DFT results

crystal & system & functional & remark & force pulling the F back (at 5.42 fs) [eV/Å] & force pulling the F back (at 11.14 fs) [eV/Å] & force pulling the F back (at 16.38 fs) [eV/Å] & force pulling the F back (at 23.51 fs) [eV/Å] & force pulling the F back (at 31.67 fs) [eV/Å] & force pulling the F back (at 39.13 fs) [eV/Å] \\
\hline
amorphous HfO$_{2}$ with 6.7 OH per 100 Å², then with 3.3 OH per 100 Å² replaced by F & recoil ejection of F from the surface, PKA: F with 2 F–Hf bonds to the surface, depth from topmost atom: 1.93 Å, E$_{PKA}$ = 9.932 eV, direction: outward normal, cell: 1.19 nm², temperature: 0 K, one trajectory & r2SCAN molecular dynamics & the fragment may still share charge with the slab where its flight was stopped; a learned potential made the glass & 2.04 & 3.35 & 3.36 & 2.48 & 1.68 & 1.29 \\